Computed values

Task: estimate the Golden-rule ionisation rates on PBE orbitals with energies corrected to HSE06 result for a 30-µm-thick zinc-blende GaN drift layer with a doping concentration of 2×10¹⁵ cm⁻³.
Answer: hole-initiated impact ionisation threshold (E<sub>th</sub>,h) 4.15 eV

Task: estimate the Golden-rule ionisation rates on PBE orbitals with energies corrected to HSE06 result for a diamond-cubic carbon layer with a thickness of 10 µm and a doping concentration of 1×10¹⁶ cm⁻³.
Answer: hole-initiated impact ionisation threshold (E<sub>th</sub>,h) 7.74 eV